DFT results

Crystal & System & Theory & Remark & Result \\
\hline
borosilicate glass with four B to 15 Si (modelled as Si30B8O72) & reaction B-O + H2O → B-OH + H-O of one molecule with one B-O bond, at one 1.36 Å bond picked as typical, with the attacked B bonded to 3 O, and the leaving O to 1 B and 1 Si at an angle of 125° to the bond, in the product & r2SCAN+rVV10 & the glass is a bond-switching model & distance between the attacked B and the leaving O 2.27 angstrom; B···O separation of the attacked centre and the guest molecule's O 1.36 angstrom; r(O_mol···H_transferred) 3.16 angstrom; distance d(O–H) between the leaving and transferred atoms 0.97 angstrom \\
borophosphosilicate glass (BPSG) with 3 B and 2 P atoms per 14 Si atoms (Si28B6P4O75 cell) & reaction B-O + NH3 → B-NH2 + H-O of one molecule with one B-O bond, in the product state for a representative 1.37 Å B–O bond, attacked B coordinated by 3 O, leaving O by 1 B and 1 Si at 138° to the bond & r2SCAN+rVV10 & the glass is a bond-switching model & distance between the attacked B and the leaving O 2.56 angstrom; B···N separation of the attacked centre and the guest molecule's N 1.42 angstrom; r(N_mol···H_transferred) 3.37 angstrom; distance d(O–H) between the leaving and transferred atoms 0.97 angstrom \\